{"formula": "Ga2Ge2O7", "sg": "P2/m", "xc": "r2SCAN", "G-modulus [GPa]": 101, "Young's modulus [GPa]": 258}
{"formula": "triclinic TlPbLaSi3O9", "sg": "P-1", "case": "(010) surface", "xc": "r2SCAN", "surface energy σ [J/m²]": 0.33}
{"formula": "Be10O7N2", "sg": "R3m", "case": "(11-23) surface", "xc": "r2SCAN", "remark": "may be polar", "surface energy σ [J/m²]": 1.89}
{"formula": "CaGa2N2", "sg": "Pnnm", "case": "(100) surface", "xc": "r2SCAN", "IP [eV]": 3.76}
{"formula": "VB3", "sg": "R-3m", "case": "(0001) surface", "xc": "r2SCAN", "surface energy σ [J/m²]": 3.15}
{"formula": "rhombohedral PrAgO2", "sg": "R-3m", "xc": "r²SCAN+rVV10", "bulk modulus B_0 [GPa]": 107}
{"formula": "cubic SiO2 (silica)", "sg": "I-43m", "case": "(110) surface", "xc": "r2SCAN", "surface energy σ [J/m²]": 1.52, "measured": "SiO2 (phase not stated): mean surface energy = 0.287 J/m²"}
{"formula": "orthorhombic Pb4Sn2Ta2O13", "sg": "Imm2", "xc": "HSE06", "calculated minimum direct energy gap [eV]": 3.02}
{"formula": "monoclinic Cu9Sc5Se12", "sg": "Cm", "case": "temperature: 300, bands: hse06, carriers: electrons, doping: 19", "xc": "strained cells' stresses (r²SCAN+rVV10)", "longitudinal elastic constant supplied to AMSET [GPa]": 120}
{"formula": "cubic K6MgBr2Cl6", "sg": "Fm-3m", "xc": "r2SCAN", "E_form [eV per atom]": -2.14}
{"formula": "stannite-type Cu2ZnSiTe4", "xc": "r²SCAN+rVV10", "calculated minimum direct energy gap [eV]": 0.61, "measured": "band gap = 1.47 eV (stannite, 300 K, direct)"}
{"formula": "orthorhombic Co7ZnB4", "sg": "Amm2", "case": "(111) surface", "xc": "r2SCAN", "surface energy σ [J/m²]": 2.55}
{"formula": "cubic CaNiPb3", "sg": "Pm-3m", "xc": "r2SCAN", "bulk modulus B_0 [GPa]": 51}
{"formula": "1T-molybdenum disulphide", "xc": "r²SCAN, intrinsic part, bands filled at 300 K", "collinear spin Hall conductivity from r2SCAN with spins parallel to the spin current [ħ/e S/cm]": 141, "spin-Hall conductivity (SHC) at the r²SCAN level [ħ/e S/cm]": -97}
{"formula": "PaOs3B", "sg": "Pm-3m", "case": "(111) surface", "xc": "r2SCAN", "surface energy σ [J/m²]": 2.54}
{"formula": "rhombohedral RhIr4", "sg": "R-3m", "xc": "time-dependent r²SCAN", "main EELS peak energy (TDDFT) [eV]": 33.9}
{"formula": "cubic Rb3Sc(BO3)2", "sg": "Fd-3m", "xc": "r2SCAN", "volume per atom [Å3/atom]": 19.0}
{"formula": "triclinic Mg2VWO6", "sg": "P1", "xc": "r²SCAN+U", "highest magnetic moment on any atom [μB]": 1.46, "μ_0M [T]": 0.00, "energy by which FM order is favored over the best competing order [meV per magnetic atom]": -18}
{"formula": "cubic ScHfCo4", "sg": "F-43m", "case": "no spin", "xc": "r2SCAN", "bulk modulus B_0 [GPa]": 197}
{"formula": "monoclinic K11Bi5O12", "sg": "Cm", "xc": "r²SCAN+rVV10", "crystallographic density D_x [g/cm³]": 4.70, "energy relative to the most stable decomposition products [meV atom⁻¹]": 47, "cohesive energy E_c [eV per atom]": 3.51}
{"formula": "trigonal Zr7B10S2", "sg": "P-3m1", "xc": "r2SCAN", "volume per atom [Å3/atom]": 11.8}
{"formula": "trigonal Ba2Mg3PbSb3", "sg": "P-3m1", "xc": "r2SCAN", "E_form [eV per atom]": -0.91}
{"formula": "rhombohedral CaMg2Ga2P4", "sg": "R-3m", "xc": "r2SCAN", "volume per atom [Å3/atom]": 21.4}
{"formula": "CaNi3O5", "sg": "P21/m", "case": "(12-1) surface", "xc": "r2SCAN", "surface energy σ [J/m²]": 1.47}
{"formula": "cubic Cs6CdPb8", "sg": "Pa-3", "xc": "r²SCAN+rVV10", "magnetic moment [μB/atom]": 0.00}
{"formula": "trigonal Ge3Si2O(PO4)6", "sg": "P-31c", "xc": "HSE06", "magnetic moment [μB/atom]": 0.00}
{"formula": "trirutile-type Al2TeO6", "xc": "HSE06", "calculated minimum direct energy gap [eV]": 4.23}
{"formula": "Cs2NaNiPd2RhTe6", "sg": "C2/m", "case": "temperature: 300, bands: hse06, carriers: holes, doping: 19", "xc": "AMSET without the carriers' screening of phonons (r²SCAN's bands fitted to HSE06's, with spin-orbit coupling)", "p-type carrier mobility at 300 K computed with AMSET [cm2/V·s]": 28, "μ_h (AMSET, 300 K, second-best axis) [cm2/V·s]": 25, "relative contribution of polar optical phonons to hole scattering in the pure crystal at 300 K [%]": 85, "Fröhlich scattering rate for holes in the pristine material at 300 K [per ps]": 60.0, "AMSET carrier mobility at a p-type doping level of 10¹⁹ cm⁻³ and T = 300 K [cm2/V·s]": 20, "σ (p = 10¹⁹ cm⁻³, 300 K, AMSET) [S/cm]": 32}
{"formula": "tetragonal TiVTc4", "sg": "P4/mmm", "case": "(101) surface", "xc": "PBEsol", "surface energy σ [J/m²]": 3.23}
{"formula": "orthorhombic Y3RuO", "sg": "Pnma", "case": "spin-orbit: if heavy", "xc": "r2SCAN", "r2SCAN square-wire resistivity ρ (w = 8 nm, T = 300 K, any SOC correction included) [uOhm cm]": 118.3}
{"formula": "monoclinic Pt3HfO8", "sg": "P2/m", "case": "temperature: 300", "xc": "Boltzmann equation in r²SCAN", "average lattice thermal conductivity at 300 K from the Boltzmann transport equation with r2SCAN [W m-1 K-1]": 45.41, "r2SCAN phonon thermal conductivity κ_ph in the direction of poorest heat conduction at 300 K [W m-1 K-1]": 12.62, "κ_L,max/κ_L,min (r2SCAN, 300 K)": 7, "mean phonon Γ/ω (r2SCAN, 300 K) [%]": 0.5, "wave-like tunneling fraction of the lattice thermal conductivity at 300 K from the Boltzmann transport equation with r2SCAN [%]": 0.37}
{"formula": "monoclinic LiAlSiTe4", "sg": "Pm", "xc": "r2SCAN", "calculated minimum direct energy gap [eV]": 0.35}